First-principles data

Formula  System  Theory  Remark  Result
acac* + H2O* → Hacac* + OH* on Ru(0001)  Hacac: acetylacetone (enol), acac: acetylacetonate  rev-vdW-DF2  this method missed its lab check  activation barrier with respect to the separately adsorbed reactants 0.18 eV
ALD surface step BH3* + Br* → BH2* + HBr* on Mo(110) with 6.2 nm⁻² of preadsorbed Br  A = 1.12 nm²  optB88-vdW//rev-vdW-DF2  the same calculation in rev-vdW-DF2 missed its lab check on clean surfaces' barriers; the barrier may be too high, as the path starts above the reactants' lowest state  activation barrier with respect to the separately adsorbed reactants 2.74 eV; E_a,rev (from separately adsorbed products) 0.81 eV
the reaction CH2CHCH2* + O* → CH2CHCH* + OH* on Rh(211)  -  rev-vdW-DF2  this method missed its lab check  activation barrier with respect to the separately adsorbed reactants 1.61 eV
IrCl3* + SiI3* → IrCl2* + SiClI3* on the Si-terminated IrSi(011) surface (b < a < c)  -  RPBE//rev-vdW-DF2  a bond is so stretched that an adsorbate may be little more than its pieces; a lower path, on which other bonds change too, may exist; the barrier may be far too high, as the path may not begin at the reactant's lowest pose; further bonds break past the saddle  activation barrier with respect to the separately adsorbed reactants 1.15 eV
reaction hfac* + HI* → Hhfac* + I* on Ir(111)  Hhfac: hexafluoroacetylacetone (enol), hfac: hexafluoroacetylacetonate  r²SCAN+rVV10//rev-vdW-DF2  the same calculation in rev-vdW-DF2 missed its lab check  activation barrier with respect to the separately adsorbed reactants 0.11 eV
*SiH4 + *Br → *SiH3 + *HBr over Si-terminated TiSi(210) (cell axes b < c < a)  -  r²SCAN+rVV10//rev-vdW-DF2  the same calculation in rev-vdW-DF2 missed its lab check; only an estimate, as no saddle converged  activation barrier with respect to the separately adsorbed reactants 1.53 eV
H* + MoCl5* → HCl* + MoCl4* on Si-terminated tetragonal MoSi2(112)  -  RPBE//rev-vdW-DF2  only an estimate, as no saddle converged  activation barrier with respect to the separately adsorbed reactants 1.77 eV
formation of Ti(N(CH3)2)2Cl* and AlCl4* from Ti(N(CH3)2)2Cl2* and AlCl3* on the Al termination of γ-TiAl(110)  -  RPBE//rev-vdW-DF2  further bonds break past the saddle  activation barrier with respect to the separately adsorbed reactants 1.22 eV